{"formula": "monoclinic HfZrTa₂S₈", "sg": "P2/m", "case": "neutral zirconium antisite on the tantalum site (site 2 of 2), relative to the pure elements, supercell of 24 atoms", "xc": "PET-MAD-S 1.6 (machine-learned potential)", "remark": "doubtful: it includes the strain energy of another functional's geometry", "formation energy E_f [eV]": -1.6}
{"formula": "trigonal BaSrPt₂As₂", "sg": "P-3m1", "case": "neutral barium antisite on the strontium site, relative to the pure elements, supercell of 24 atoms", "xc": "LDA", "remark": "doubtful: it includes the strain energy of another functional's geometry", "formation energy E_f [eV]": 0.1}
{"formula": "hexagonal Ta₂Nb₃N₅", "sg": "P-6m2", "case": "neutral vacancy on the niobium sublattice (site 2 of 2), relative to the pure elements, supercell of 40 atoms", "xc": "PET-OMAD-S (machine-learned potential)", "formation energy E_f [eV]": 2.9}
{"formula": "PbSb4Te7", "sg": "P-3m1", "case": "neutral Sb-on-Te antisite (site 1 of 4), 36-atom cell, from the pure elements", "xc": "r²SCAN", "remark": "doubtful: it includes the strain energy of another functional's geometry", "formation energy E_f [eV]": 0.7}
{"formula": "hexagonal ZrNbN₂", "sg": "P-6m2", "case": "neutral vacancy on the niobium sublattice, relative to the pure elements, supercell of 36 atoms", "xc": "PBE", "formation energy E_f [eV]": 3.1}
{"formula": "orthorhombic SnGe₇", "sg": "Pmm2", "case": "neutral vacancy on the tin sublattice, supercell of 32 atoms, under tin-rich conditions", "xc": "LDA", "remark": "doubtful: it includes the strain energy of another functional's geometry", "formation energy E_f [eV]": 2.8}
{"formula": "trigonal Hg₆SSe₂Te₃", "sg": "P3m1", "case": "neutral vacancy on the selenium sublattice (site 2 of 2), relative to the pure elements, supercell of 36 atoms", "xc": "r²SCAN", "formation energy E_f [eV]": 1.3}
{"formula": "K2SbNbO6", "sg": "Pmm2", "case": "neutral Sb vacancy, 40-atom cell, from the pure elements", "xc": "MACE-MPA-0 (machine-learned potential)", "formation energy E_f [eV]": 10.3}
{"formula": "Ge2Si5", "sg": "C2/m", "case": "neutral Ge-on-Si antisite (site 2 of 5), 42-atom cell, Si-rich", "xc": "PBEsol", "formation energy E_f [eV]": 0.0}
{"formula": "ScGe2NbO8", "sg": "I-4", "case": "neutral Nb-on-Ge antisite (site 1 of 2), 24-atom cell, from the pure elements", "xc": "MACE-MPA-0 (machine-learned potential)", "formation energy E_f [eV]": -3.0}
{"formula": "monoclinic Ge₈S₂Se₃Te₃", "sg": "Pm", "case": "neutral tellurium self-interstitial, relative to the pure elements, supercell of 32 atoms", "xc": "LDA", "remark": "doubtful: it includes the strain energy of another functional's geometry", "formation energy E_f [eV]": 0.8}
{"formula": "hexagonal In₂GaAlO₆", "sg": "P-6m2", "case": "neutral gallium antisite on the indium site, relative to the pure elements, supercell of 30 atoms", "xc": "PBEsol", "formation energy E_f [eV]": -0.4}
{"formula": "tetragonal LaFeSi", "sg": "P4/nmm", "case": "neutral lanthanum self-interstitial, relative to the pure elements, supercell of 24 atoms", "xc": "r²SCAN", "formation energy E_f [eV]": 2.5}
{"formula": "orthorhombic Nb₂CN", "sg": "Pmm2", "case": "neutral vacancy on the niobium sublattice (next to 4 C and 2 N), relative to the pure elements, supercell of 32 atoms", "xc": "PBE", "remark": "doubtful: it includes the strain energy of another functional's geometry", "formation energy E_f [eV]": 4.1}
{"formula": "MoCoNi3Si7", "sg": "R3m", "case": "neutral Mo-on-Si antisite (site 7 of 7), 36-atom cell, from the pure elements", "xc": "LDA", "remark": "doubtful: it includes the strain energy of another functional's geometry", "formation energy E_f [eV]": 1.1}
{"formula": "trigonal molybdenum sulfide selenide", "sg": "P-3m1", "case": "neutral sulfur self-interstitial, relative to the pure elements, supercell of 36 atoms", "xc": "rev-vdW-DF2", "formation energy E_f [eV]": 1.2}